Simulation summary

| compound | system | theory | remark | stable charge state at the VBM of 4H-SiC [e] | stable charge state at the CBM of 4H-SiC [e] |
|---|---|---|---|---|---|
| a C vacancy near the interface of SiO2 on the polar faces of 4H-SiC | 3.8 Å into the 4H-SiC from interface 1, the Si face, (0001), of 4H-SiC against SiO2 | HSE06 | one site in one model; shallow levels aren't counted | 2 | -2 |